Calculated properties

Task: estimate the DFT (LDA) result for monoclinic gallium aluminum arsenide Ga5AlAs6 [#8].
Answer: electron effective mass 0.02 m_e

Q: What does TASK give for orthorhombic B3Sb2As [#44] (+0.75% biaxial strain in the (001) plane)?
A: The electron effective mass is 0.28 m_e.

Task: estimate the optB88-vdW result for cubic perovskite PbSnO3.
Answer: electron effective mass 0.20 m_e

Task: estimate the PW91 result for a 2D sheet of SnBrI.
Answer: electron effective mass 0.30 m_e

Task: estimate the DFT-PBEsol result for HfP2S6 [Fdd2] (+0.5% biaxial strain in the (001) plane) (remark: doubtful).
Answer: electron effective mass 1.66 m_e

Q: What does RPBE give for Li2ZrF6 [P-31m] (-0.5% biaxial strain in the (0001) plane) (remark: doubtful)?
A: The electron effective mass is 4.93 m_e.

Task: estimate the LAK result for scotlandite (PbSO3) (+0.75% biaxial strain in the (010) plane).
Answer: electron effective mass 0.68 m_e

Q: What does MS2 give for BaSrOSe [P4/mmm] (remark: doubtful)?
A: The electron effective mass is 0.40 m_e.

Task: estimate the DFT-PBE result for orthorhombic Hf2GeSiO8 [#35].
Answer: electron effective mass 0.66 m_e

Q: What does r2SCAN+D3(BJ) give for tetragonal GeSi4C5 [#119] (remark: doubtful)?
A: The electron effective mass is 0.29 m_e.

Task: estimate the DFT (LDA) result for lithium niobite (LiNbO2).
Answer: electron effective mass 1.62 m_e

Task: estimate the GLLB-SC result for trigonal Zn3S2Se [#156] (+2.4% biaxial strain in the (11-20) plane, other dimensions held).
Answer: electron effective mass 0.16 m_e

Task: estimate the SCAN result for tetragonal lead tin hafnium oxide Pb2SnHfO6 [#99].
Answer: electron effective mass 0.34 m_e

Task: estimate the DFT-PBE result for cubic pyrochlore Y2Ge2O7 (+2.4% uniaxial strain along [111]).
Answer: electron effective mass 0.31 m_e

Task: estimate the DFT-PBE result for rhombohedral Pb7S4Se3 [#160] (remark: doubtful).
Answer: electron effective mass 0.15 m_e

Q: What does DFT (LDA) give for trigonal yttrium gallium indium nitride YGaInN3 [#156] (on the lattice of YScInN3)?
A: The electron effective mass is 0.13 m_e.

Task: estimate the rev-vdW-DF2 result for tetragonal magnesium lead oxide MgPb3O4 [#107].
Answer: electron effective mass 0.49 m_e

Task: estimate the DFT (r2SCAN) result for norsethite BaMgC2O6 [#166].
Answer: electron effective mass 0.92 m_e

Task: estimate the DFT-PBEsol result for rhombohedral barium calcium platinum oxide BaCaPt3O8 [#160].
Answer: electron effective mass 1.94 m_e

Q: What does DFT (LDA) give for monoclinic Ge4S3Se5 [#5]?
A: The electron effective mass is 0.51 m_e.

Task: estimate the r2SCAN+D4 result for a sheet of Sb2Se2Te (+2.25% uniaxial strain in its plane, at right angles to a shortest lattice vector).
Answer: electron effective mass 0.12 m_e

Q: What does DFT-PBE give for monoclinic Y2GeSiO7 [#8] (+1.5% uniaxial strain along [001], other dimensions held)?
A: The electron effective mass is 0.49 m_e.

Q: What does rSCAN give for tetragonal gallium aluminum phosphide GaAl2P3 [#119] (+2% biaxial strain in the (100) plane) (remark: doubtful)?
A: The electron effective mass is 0.35 m_e.

Task: estimate the DFT-PBEsol result for orthorhombic lead zirconium tin oxide Pb2ZrSnO6 [#25] (+3.6% biaxial strain in the (010) plane, other dimensions held).
Answer: electron effective mass 0.52 m_e

Q: What does PW91 give for Li2TaAsO6 [R3]?
A: The electron effective mass is 0.72 m_e.

Task: estimate the DFT-PBE result for a 2D sheet of BiSb3S3Te3 (+1.5% biaxial strain in its plane).
Answer: electron effective mass 0.13 m_e

Q: What does PBE+D3 give for rhombohedral indium gallium aluminum phosphide In2Ga2AlP5 [#160]?
A: The electron effective mass is 0.09 m_e.

Q: What does DFT-PBEsol give for tetragonal Zr2N2O [#139] (remark: doubtful)?
A: The electron effective mass is 0.32 m_e.

Q: What does r2SCAN+rVV10 give for hexagonal lead zinc telluride PbZnTe2 [#186]?
A: The electron effective mass is 0.23 m_e.

Q: What does rev-vdW-DF2 give for monoclinic Ge8SSe7 [#8] (-0.75% uniaxial strain along [010])?
A: The electron effective mass is 0.24 m_e.

Q: What does DFT-PBEsol give for trigonal yttrium gallium aluminum nitride Y2Ga3AlN6 [#156] (on the lattice of Sc2Ga3AlN6)?
A: The electron effective mass is 0.34 m_e.

Task: estimate the DFT (LDA) result for cubic sodium oxide Na2O [#224].
Answer: electron effective mass 0.23 m_e